Formula & Space group & Case & Theory & Remark & Result \\
\hline
amorphous Ta₂O₅ with 4.7 OH groups/nm² & - & surface O atom (bonded to 2 Ta, and to Ti of the adsorbate; 2.6 Å below the adsorbate-free surface's top heavy atom) beside the adsorbed product of the step O-Ti(OiPr)3* + H2O → O-Ti(OH)(OiPr)2* + iPrOH (earlier: Ti(OiPr)4 binds at O-H and loses OiPr as iPrOH), coverage 0.79 per nm² & HSE06 ΔSCF on r²SCAN+rVV10 geometries & its lab check passed, but had no case like this; one small patch, and a learned potential made the glass; the surface is metastable, as it has a lower form; the product may have lower forms & BE(O 1s) relative to E_vac of the surface prior to adsorption (single-line experimental calibration) 535.58 eV; O 1s binding energy shift relative to the substrate peak 0.26 eV \\
wurtzite GaN & P63mc & Cd on Ga's site next to F on N's site, charge 0, spin 1/2, about C1 symmetry, nucleus: N with 4 Ga at 1.93 to 1.95 Å, 1.94 Å from the atom with the most spin, the lower in isotropic coupling's size of 2 such & HSE06 & this charge is never the stable one & nitrogen-14 hyperfine interaction tensor eigenvalue closest to zero 27.4 MHz; intermediate-magnitude principal value of the ¹⁴N hyperfine tensor 27.6 MHz; ¹⁴N HFC tensor principal value of greatest magnitude 36.6 MHz; core spin-polarisation contribution to the ¹⁴N Fermi contact term -2.50 MHz \\
SiH₄ adsorbed on Si-terminated CoSi₂(111) precovered with 3.4 acac per nm² & - & 1.49 nm² cell, acac: acetylacetonate & rev-vdW-DF2 & this method missed its lab check on clean surfaces; the surface itself rearranges; the layer rearranges into a lower form than its reference; the layer has a lower arrangement that the search missed; the clean surface's cell may differ in width & shift in adsorption energy vs. the clean surface (positive if weaker) 0.02 eV \\
bare (0001) β-Si₃N₄ & - & N atom (bonded to N and O) of intact adsorbed N2O, coverage 0.67 per nm² & HSE06 ΔSCF on r²SCAN+rVV10 geometries & not checked against measurements; the surface is metastable, as it has a lower form; less sure, as electrons probably drifted into a level that the hole pulls down & core-level N 1s binding-energy shift (relative to N bonded to N and O in gaseous N2O) -5.92 eV \\
amorphous ternary oxide containing indium and gallium in a mole ratio of 1 to 2 & - & O atom (bonded to 3 Ga; 2.55 Å from the defect) at an O vacancy holding one H (charge +1; as H on metal; the missing O was bonded to 1 In and 2 Ga; nearest metals Ga at 1.9 Å, In at 2.2 Å, Ga at 2.3 Å, Ga at 3.1 Å and Ga at 3.7 Å) & LAK on r²SCAN geometries & such values missed their lab check; a learned potential made the glass & ¹⁷O quadrupole coupling constant (C_Q) 4.70 MHz \\
N2O adsorbed on Mo(110) precovered with 1.7 PhEt per nm² & - & 1.75 nm² cell, PhEt: ethylbenzene & rev-vdW-DF2 & this method missed its lab check on clean surfaces; it may split as it lands; the search may have missed a lower arrangement of the layer & adsorption energy E_ads (negative = bound) -3.00 eV \\
amorphous HfO₂ with 6.7 F atoms/nm² & - & C atom (bonded to 3 H and Al; C-Al 1.99 Å) of intact adsorbed AlMe3, coverage 0.84 per nm² & r²SCAN+rVV10 & one small patch, and a learned potential made the glass; the surface is metastable, as it has a lower form & C–H bond length 1.10 Å; height relative to the topmost heavy atom of the surface before adsorption -0.7 Å \\
intermediate in the aqueous cleavage of the Ge-Ge bond of Ge(OGeH3)(GeH3)2-GeH3 (a cluster model of germanium under its native oxide) by HF2⁻ & - & 3 further explicit waters, etchant at 1 mol/L, direct path with no adduct; at this point: with the bond broken and a new group on the center & ωB97M-V/SMD//B3LYP-D4 & - & Wiberg bond index (WBI) for the Ge-Ge bond to the departing group 0.04; IAO charge on the central Ge atom 0.90 e; partial charge on the leaving germanium from intrinsic atomic orbital analysis -0.36 e; Wiberg bond order (WBO) of the new germanium–fluorine bond 0.52 \\
polar orthorhombic (Pca21) Hf0.25Zr0.75O2 with Ga on 6.25% of the cation sites and compensating vacancies on 1.56% of the O sites & - & stress-free, one quasi-random Zr23Hf7Ga2O63 cell, uniform polarization reversal with the polar and spacer layers swapping roles & HSE06 on r²SCAN+rVV10 geometries & not checked against measurements & energy barrier for polarization reversal 32.9 meV per formula unit \\
water-mediated, AcOH-assisted scission of the Si–N bond in Si(NHSiH₃)₂F–NHSiH₃ (silicon nitride cluster model) in aqueous solution & - & 3 further explicit waters, etchant at 1 mol/L, associative path & LC-ωPBE-D3(BJ)/SMD//B3LYP-D4 & this method missed its lab check; in ωB97M-V/SMD it lies below a neighboring minimum, so is no barrier from that side & TS3 free energy referenced to the free reactants (H transfer, 25 °C) 20.3 kJ/mol \\
amorphous In-Ga-Zn-O (In:Ga:Zn = 2:1:3) & - & O atom (bonded to 1 In and 2 Zn; 2.63 Å from the defect) at interstitial H (charge +1; as a hydroxyl; nearest metals Ga at 2.2 Å, Zn at 2.4 Å, Zn at 2.6 Å, Ga at 2.9 Å and In at 2.9 Å) & HSE06 on r²SCAN geometries & such values missed their lab check; a learned potential made the glass & ¹⁷O quadrupole coupling constant (C_Q) 5.06 MHz \\
non-crystalline InGaZnO₄ formed by cooling at 270 kelvin per picosecond & - & O atom (neighbours Ga at 1.82 Å (which has 4 O), Ga at 1.88 Å (4 O), In at 2.28 Å (6 O); 2.59 Å from the defect) at an O vacancy (charge 0; the missing O was bonded to 2 In and 1 Ga; nearest metals In at 1.7 Å, In at 2.1 Å, Ga at 2.4 Å, Ga at 3.1 Å and Ga at 3.4 Å), 1 eV broadening, energy scale calibrated to ZnO's measured peak & r²SCAN with half a core hole & not checked against measurements; a learned potential made the glass; the structure isn't a minimum in HSE06 & σ_peak (O K-edge absorption, 1st of 3 peaks) 1.26 Mb; cross section at the 2nd of 3 maxima in the O K-edge NEXAFS 1.30 Mb; O K-edge XAS peak height (absolute cross section, 3rd of 3 peaks) 0.39 Mb \\
hydrogen-free silicon oxycarbide glass with 9 atomic percent carbon (simulated as Si₄₂C₁₀O₆₄) & - & reaction Si-O + CH3OH → Si-OCH3 + H-O of one molecule with one Si-O bond, at one 1.63 Å bond picked as typical, with the attacked Si bonded to 4 O, and the leaving O to 2 Si at an angle of 134° to the bond, with the molecule beside it, before it reacts & r²SCAN+rVV10 & the glass is a bond-switching model & separation between the Si under attack and the departing O 1.63 Å; distance between the attacked Si and the O of the molecule 6.52 Å; distance of the transferred hydrogen atom from the molecule's oxygen atom 0.97 Å; separation between the departing oxygen and the hydrogen being transferred 6.77 Å \\
lone Fe adatom at a square-microfaceted A step on Au(111) & - & - & transition-state theory on PBEsol with r²SCAN+rVV10's prefactor & the same calculation in r2SCAN+rVV10 missed its lab check on barriers; the adatom is metastable, as it's lower once it enters or rearranges the surface & on-terrace surface-diffusion hopping rate per path at 25 °C 3.9e+10 s⁻¹; on-terrace surface-diffusion hopping rate per path at 100 °C 8.6e+10 s⁻¹ \\
additional H atom in a-TaC & - & mean over cells & r²SCAN on a learned potential's geometries & a learned potential made the glass; too high, as those sites weren't relaxed in DFT & median of E_site − E_min over the other sites 2.06 eV \\
hexagonal tantalum nitride & P6̄2m & vacancy-assisted Cu migration, on Ta's site, paired with a vacancy of Ta, rich limits set by the pure elements or spontaneous vacancies, ignoring other compounds & PBEsol on r²SCAN geometries & the same calculation in r2SCAN missed its lab check; may not be converged with the cell's size; diffusion in real samples may be far faster & Ta-rich activation energy for diffusion via equilibrium vacancies 6.94 eV; N-rich activation energy for diffusion via equilibrium vacancies 4.25 eV \\